compound & symmetry & method & result \\
\hline
SnGeSb$_{2}$Te$_{5}$ & #160 & rVV10 & G$_{H}$ 13.41 GPa; VRH Young's modulus 35.21 GPa; elastic constant C$_{11}$ 58.96 GPa; elastic constant C$_{12}$ 24.20 GPa; elastic constant C$_{13}$ 20.17 GPa; elastic constant C$_{33}$ 40.49 GPa \\
Ba2AuAs & Fm-3m & DFT (r2SCAN) & G$_{H}$ 22.51 GPa; VRH Young's modulus 56.69 GPa; elastic constant C$_{11}$ 80.57 GPa; elastic constant C$_{12}$ 18.59 GPa; elastic constant C$_{44}$ 18.13 GPa \\
GaAl$_{2}$As$_{2}$Sb & #44 & DFT-PBEsol & G$_{H}$ 36.44 GPa; VRH Young's modulus 92.02 GPa; Hill-averaged Poisson ratio 0.263; H$_{V}$ (empirical estimate) 5.502 GPa; longitudinal sound velocity v$_{l}$ (polycrystalline) 5.063 km/s \\
ordered AgInSe$_{1.5}$S$_{0.5}$ & #5 & PET-OMat-S (machine-learned potential) & G$_{H}$ 14.83 GPa; VRH Young's modulus 40.10 GPa; frequency of the highest optical mode at Γ in the computed cell 278.5 1/cm; alloy formation enthalpy from the I$\bar{4}$2d parent compounds AgInSe$_{2}$ and AgInS$_{2}$ 1.491 meV per atom; Hill-averaged Poisson ratio 0.352; longitudinal sound velocity v$_{l}$ (polycrystalline) 3.496 km/s \\
Nb$_{3}$Cr & #71 & MACE-MPA-0 (machine-learned potential) & G$_{H}$ 40.46 GPa; VRH Young's modulus 113.7 GPa; Hill-averaged Poisson ratio 0.405; longitudinal sound velocity v$_{l}$ (polycrystalline) 5.492 km/s; S-wave velocity of the polycrystalline material 2.199 km/s; Debye temperature Θ$_{D}$ from the average sound velocity 291.8 K \\
CuAu-ordered CuInS$_{2}$ & - & PET-MAD-S 1.6+D3(BJ) (machine-learned potential) & G$_{H}$ 22.94 GPa; VRH Young's modulus 62.40 GPa; elastic constant C$_{11}$ 120.8 GPa; elastic constant C$_{12}$ 41.17 GPa; elastic constant C$_{13}$ 64.44 GPa; elastic constant C$_{33}$ 88.71 GPa \\
ordered Ba$_{0.2}$Ca$_{0.8}$O & #12 & PET-OMAD-S (machine-learned potential) & G$_{H}$ 63.35 GPa; VRH Young's modulus 154.8 GPa; Hill-averaged Poisson ratio 0.222; longitudinal sound velocity v$_{l}$ (polycrystalline) 6.518 km/s; S-wave velocity of the polycrystalline material 3.898 km/s; Debye temperature Θ$_{D}$ from the average sound velocity 520.2 K \\
NaGeP & #156 & PET-MAD-S 1.6+D3(BJ) (machine-learned potential) & G$_{H}$ 34.13 GPa; VRH Young's modulus 82.57 GPa; elastic constant C$_{11}$ 113.4 GPa; elastic constant C$_{12}$ 27.59 GPa; elastic constant C$_{13}$ 17.35 GPa; elastic constant C$_{33}$ 82.39 GPa \\
Sr$_{2}$Au & #58 & PET-MAD-S 1.6 (machine-learned potential) & G$_{H}$ 8.70 GPa; VRH Young's modulus 23.02 GPa; Hill-averaged Poisson ratio 0.323; longitudinal sound velocity v$_{l}$ (polycrystalline) 2.585 km/s; S-wave velocity of the polycrystalline material 1.321 km/s; Debye temperature Θ$_{D}$ from the average sound velocity 127.5 K \\
BeCd$_{2}$Se$_{3}$ & #156 & PET-OMat-S+D3(BJ) (machine-learned potential) & G$_{H}$ 18.07 GPa; VRH Young's modulus 48.84 GPa; elastic constant C$_{11}$ 72.74 GPa; elastic constant C$_{12}$ 38.34 GPa; elastic constant C$_{13}$ 41.24 GPa; elastic constant C$_{33}$ 117.0 GPa \\
HfNbNi & #46 & SevenNet-0 (machine-learned potential) & G$_{H}$ 26.73 GPa; VRH Young's modulus 75.97 GPa; Hill-averaged Poisson ratio 0.421; longitudinal sound velocity v$_{l}$ (polycrystalline) 4.252 km/s; S-wave velocity of the polycrystalline material 1.570 km/s; Debye temperature Θ$_{D}$ from the average sound velocity 207.0 K \\
Mg$_{3}$Hg$_{2}$ZnS$_{6}$ & #156 & PET-MAD-S 1.6 (machine-learned potential) & G$_{H}$ 19.04 GPa; VRH Young's modulus 51.58 GPa; elastic constant C$_{11}$ 87.84 GPa; elastic constant C$_{12}$ 44.88 GPa; elastic constant C$_{13}$ 40.45 GPa; elastic constant C$_{33}$ 103.8 GPa \\